DFT results

With scalar-relativistic CCSD(T), we obtain for the aluminum–lanthanum neutral-atom pair in isolation (head-on approach along the lowest potential curve found, at the stated c.m. energy) (remark: not checked against measurements) a closest-approach distance at 1000 eV of 0.552 angstrom.
Calculations on an isolated pair of neutral P and Cd atoms (lowest electronic state found, head-on collision, by centre-of-mass energy) with scalar-relativistic PBE0 (remark: not checked against measurements) yield a closest-approach distance at 1 eV of 2.023 angstrom, a closest-approach distance at 3 eV of 1.829 angstrom, a closest-approach distance at 10 eV of 1.571 angstrom, a closest-approach distance at 30 eV of 1.304 angstrom, a closest-approach distance at 100 eV of 1.021 angstrom and a closest-approach distance at 300 eV of 0.793 angstrom.
Calculations on the aluminum–rubidium neutral-atom pair in isolation (head-on approach along the lowest potential curve found, at the stated c.m. energy) with scalar-relativistic Hartree-Fock (remark: not checked against measurements) yield a closest-approach distance at 1000 eV of 0.503 angstrom and a closest-approach distance at 3000 eV of 0.327 angstrom.
With scalar-relativistic LDA, we obtain for the silicon–chromium neutral-atom pair in isolation (head-on approach along the lowest potential curve found, at the stated c.m. energy) (remark: not checked against measurements) a closest-approach distance at 1 eV of 1.627 angstrom, a closest-approach distance at 3 eV of 1.536 angstrom, a closest-approach distance at 10 eV of 1.357 angstrom, a closest-approach distance at 30 eV of 1.141 angstrom, a closest-approach distance at 100 eV of 0.901 angstrom and a closest-approach distance at 300 eV of 0.670 angstrom.
With scalar-relativistic LDA, we obtain for the boron–argon neutral-atom pair in isolation (head-on approach along the lowest potential curve found, at the stated c.m. energy) (remark: not checked against measurements) a closest-approach distance at 1 eV of 1.775 angstrom, a closest-approach distance at 3 eV of 1.495 angstrom, a closest-approach distance at 10 eV of 1.213 angstrom, a closest-approach distance at 30 eV of 0.981 angstrom, a closest-approach distance at 100 eV of 0.726 angstrom and a closest-approach distance at 300 eV of 0.480 angstrom.
With scalar-relativistic ωB97M-V, we obtain for an isolated pair of neutral H and K atoms (lowest electronic state found, head-on collision, by centre-of-mass energy) (remark: not checked against measurements) a closest-approach distance at 1 eV of 1.402 angstrom, a closest-approach distance at 3 eV of 1.245 angstrom, a closest-approach distance at 10 eV of 0.955 angstrom, a closest-approach distance at 30 eV of 0.674 angstrom, a closest-approach distance at 100 eV of 0.4423 angstrom and a closest-approach distance at 300 eV of 0.2658 angstrom.
Calculations on the titanium–vanadium neutral-atom pair in isolation (head-on approach along the lowest potential curve found, at the stated c.m. energy) with scalar-relativistic r2SCAN (remark: not checked against measurements; r2SCAN's free Ti atom has a configuration that isn't the lowest in CCSD(T); r2SCAN's free V atom has a configuration that isn't the lowest in CCSD(T)) yield a closest-approach distance at 1 eV of 1.478 angstrom, a closest-approach distance at 3 eV of 1.415 angstrom, a closest-approach distance at 10 eV of 1.289 angstrom, a closest-approach distance at 30 eV of 1.118 angstrom and a closest-approach distance at 100 eV of 0.894 angstrom.
Calculations on the potassium–zirconium neutral-atom pair in isolation (head-on approach along the lowest potential curve found, at the stated c.m. energy) with scalar-relativistic LDA (remark: not checked against measurements) yield a closest-approach distance at 1000 eV of 0.556 angstrom and a closest-approach distance at 3000 eV of 0.3811 angstrom.
Calculations on the carbon–tantalum neutral-atom pair in isolation (head-on approach along the lowest potential curve found, at the stated c.m. energy) with scalar-relativistic r2SCAN (remark: not checked against measurements) yield a closest-approach distance at 300 eV of 0.636 angstrom, a closest-approach distance at 1000 eV of 0.4368 angstrom and a closest-approach distance at 3000 eV of 0.2902 angstrom.
Calculations on the magnesium–argon neutral-atom pair in isolation (head-on approach along the lowest potential curve found, at the stated c.m. energy) with scalar-relativistic PBE0 (remark: not checked against measurements) yield a closest-approach distance at 1 eV of 2.305 angstrom, a closest-approach distance at 3 eV of 1.888 angstrom, a closest-approach distance at 10 eV of 1.528 angstrom, a closest-approach distance at 30 eV of 1.233 angstrom, a closest-approach distance at 100 eV of 0.883 angstrom and a closest-approach distance at 300 eV of 0.620 angstrom.
With scalar-relativistic ωB97M-V, we obtain for the rubidium–tellurium neutral-atom pair in isolation (head-on approach along the lowest potential curve found, at the stated c.m. energy) (remark: not checked against measurements) a closest-approach distance at 1000 eV of 0.695 angstrom and a closest-approach distance at 3000 eV of 0.4875 angstrom.
Calculations on the scandium–hafnium neutral-atom pair in isolation (head-on approach along the lowest potential curve found, at the stated c.m. energy) with scalar-relativistic MP2 (remark: not checked against measurements; lacks spin-orbit coupling, which matters here; less sure, as one determinant describes the pair poorly) yield a closest-approach distance at 1 eV of 1.858 angstrom.
With scalar-relativistic ωB97M-V, we obtain for the zirconium–molybdenum neutral-atom pair in isolation (head-on approach along the lowest potential curve found, at the stated c.m. energy) (remark: not checked against measurements) a closest-approach distance at 1000 eV of 0.661 angstrom and a closest-approach distance at 3000 eV of 0.4703 angstrom.
With scalar-relativistic LDA, we obtain for the sulfur–tin neutral-atom pair in isolation (head-on approach along the lowest potential curve found, at the stated c.m. energy) (remark: not checked against measurements) a closest-approach distance at 1 eV of 1.669 angstrom, a closest-approach distance at 3 eV of 1.624 angstrom, a closest-approach distance at 10 eV of 1.507 angstrom, a closest-approach distance at 30 eV of 1.319 angstrom, a closest-approach distance at 100 eV of 1.045 angstrom and a closest-approach distance at 300 eV of 0.805 angstrom.
With scalar-relativistic ωB97M-V, we obtain for the cobalt–technetium neutral-atom pair in isolation (head-on approach along the lowest potential curve found, at the stated c.m. energy) (remark: not checked against measurements) a closest-approach distance at 1000 eV of 0.600 angstrom and a closest-approach distance at 3000 eV of 0.4226 angstrom.
Calculations on the sodium–xenon neutral-atom pair in isolation (head-on approach along the lowest potential curve found, at the stated c.m. energy) with scalar-relativistic PBE0 (remark: not checked against measurements) yield a closest-approach distance at 1 eV of 2.450 angstrom, a closest-approach distance at 3 eV of 2.100 angstrom, a closest-approach distance at 10 eV of 1.723 angstrom, a closest-approach distance at 30 eV of 1.366 angstrom, a closest-approach distance at 100 eV of 1.018 angstrom and a closest-approach distance at 300 eV of 0.772 angstrom.
Calculations on an isolated pair of neutral Se and Re atoms (lowest electronic state found, head-on collision, by centre-of-mass energy) with scalar-relativistic PBE0 (remark: not checked against measurements; lacks spin-orbit coupling, which matters here) yield a closest-approach distance at 1 eV of 1.800 angstrom, a closest-approach distance at 3 eV of 1.733 angstrom, a closest-approach distance at 10 eV of 1.593 angstrom, a closest-approach distance at 30 eV of 1.403 angstrom, a closest-approach distance at 100 eV of 1.151 angstrom and a closest-approach distance at 300 eV of 0.912 angstrom.
With scalar-relativistic CCSD(T), we obtain for the tin–lead neutral-atom pair in isolation (head-on approach along the lowest potential curve found, at the stated c.m. energy) (remark: not checked against measurements) a closest-approach distance at 300 eV of 1.040 angstrom.
With scalar-relativistic LDA, we obtain for the technetium–barium neutral-atom pair in isolation (head-on approach along the lowest potential curve found, at the stated c.m. energy) (remark: not checked against measurements) a closest-approach distance at 1 eV of 1.836 angstrom, a closest-approach distance at 3 eV of 1.771 angstrom, a closest-approach distance at 10 eV of 1.640 angstrom, a closest-approach distance at 30 eV of 1.458 angstrom, a closest-approach distance at 100 eV of 1.210 angstrom and a closest-approach distance at 300 eV of 0.969 angstrom.
Calculations on the sodium–lutetium neutral-atom pair in isolation (head-on approach along the lowest potential curve found, at the stated c.m. energy) with scalar-relativistic CCSD(T) (remark: not checked against measurements) yield a closest-approach distance at 1000 eV of 0.519 angstrom and a closest-approach distance at 3000 eV of 0.357 angstrom.
With scalar-relativistic LDA, we obtain for an isolated pair of neutral Ti and Pd atoms (lowest electronic state found, head-on collision, by centre-of-mass energy) (remark: not checked against measurements) a closest-approach distance at 1000 eV of 0.594 angstrom and a closest-approach distance at 3000 eV of 0.409 angstrom.
Calculations on the chlorine–osmium neutral-atom pair in isolation (head-on approach along the lowest potential curve found, at the stated c.m. energy) with scalar-relativistic CCSD(T) (remark: not checked against measurements) yield a closest-approach distance at 300 eV of 0.830 angstrom.
With scalar-relativistic PBE0, we obtain for an isolated pair of neutral H and Se atoms (lowest electronic state found, head-on collision, by centre-of-mass energy) (remark: not checked against measurements) a closest-approach distance at 1000 eV of 0.1685 angstrom and a closest-approach distance at 3000 eV of 0.0873 angstrom.
Calculations on the aluminum–molybdenum neutral-atom pair in isolation (head-on approach along the lowest potential curve found, at the stated c.m. energy) with scalar-relativistic MP2 (remark: not checked against measurements) yield a closest-approach distance at 1000 eV of 0.511 angstrom and a closest-approach distance at 3000 eV of 0.3394 angstrom.
Calculations on the antimony–osmium neutral-atom pair in isolation (head-on approach along the lowest potential curve found, at the stated c.m. energy) with scalar-relativistic ωB97M-V (remark: not checked against measurements) yield a closest-approach distance at 1000 eV of 0.752 angstrom and a closest-approach distance at 3000 eV of 0.554 angstrom.
With scalar-relativistic Hartree-Fock, we obtain for the silicon–indium neutral-atom pair in isolation (head-on approach along the lowest potential curve found, at the stated c.m. energy) (remark: not checked against measurements) a closest-approach distance at 1000 eV of 0.545 angstrom and a closest-approach distance at 3000 eV of 0.3695 angstrom.
With scalar-relativistic Hartree-Fock, we obtain for an isolated pair of neutral Cs and La atoms (lowest electronic state found, head-on collision, by centre-of-mass energy) (remark: not checked against measurements) a closest-approach distance at 1 eV of 2.999 angstrom, a closest-approach distance at 3 eV of 2.573 angstrom, a closest-approach distance at 10 eV of 2.155 angstrom, a closest-approach distance at 30 eV of 1.787 angstrom, a closest-approach distance at 100 eV of 1.397 angstrom and a closest-approach distance at 300 eV of 1.053 angstrom.
Calculations on the sulfur–rubidium neutral-atom pair in isolation (head-on approach along the lowest potential curve found, at the stated c.m. energy) with scalar-relativistic ωB97M-V (remark: not checked against measurements) yield a closest-approach distance at 1000 eV of 0.527 angstrom and a closest-approach distance at 3000 eV of 0.3506 angstrom.
With scalar-relativistic CCSD(T), we obtain for an isolated pair of neutral B and P atoms (lowest electronic state found, head-on collision, by centre-of-mass energy) (remark: not checked against measurements; less sure, as one determinant describes the pair poorly) a closest-approach distance at 3000 eV of 0.1505 angstrom.
With scalar-relativistic CCSD(T), we obtain for an isolated pair of neutral O and Hf atoms (lowest electronic state found, head-on collision, by centre-of-mass energy) (remark: not checked against measurements) a closest-approach distance at 300 eV of 0.671 angstrom, a closest-approach distance at 1000 eV of 0.473 angstrom and a closest-approach distance at 3000 eV of 0.3219 angstrom.
Calculations on the nitrogen–palladium neutral-atom pair in isolation (head-on approach along the lowest potential curve found, at the stated c.m. energy) with scalar-relativistic ωB97M-V (remark: not checked against measurements) yield a closest-approach distance at 1 eV of 1.438 angstrom, a closest-approach distance at 3 eV of 1.361 angstrom, a closest-approach distance at 10 eV of 1.215 angstrom, a closest-approach distance at 30 eV of 1.035 angstrom, a closest-approach distance at 100 eV of 0.818 angstrom and a closest-approach distance at 300 eV of 0.632 angstrom.
With scalar-relativistic PBE0, we obtain for an isolated pair of neutral Ge and Hg atoms (lowest electronic state found, head-on collision, by centre-of-mass energy) (remark: not checked against measurements) a closest-approach distance at 1 eV of 2.057 angstrom, a closest-approach distance at 3 eV of 1.901 angstrom, a closest-approach distance at 10 eV of 1.670 angstrom, a closest-approach distance at 30 eV of 1.431 angstrom, a closest-approach distance at 100 eV of 1.164 angstrom and a closest-approach distance at 300 eV of 0.927 angstrom.